Computed values

Hf2PtSe6 (space group #148) by rVV10 (remark: without LO-TO splitting) -> highest zone-center phonon frequency 208 cm-1
ordered Hg0.5Zn0.5S (space group #160) by DFT (r2SCAN) -> lowest optical phonon at the zone centre (negative if imaginary) 36.78 cm⁻¹, mean lattice thermal conductivity at 300 K 1.872 W/(m K), lattice thermal conductivity across the c axis at 300 K 2.138 W/(m K), mean lattice thermal conductivity at 300 K with a single isotope of each element 1.901 W/(m K)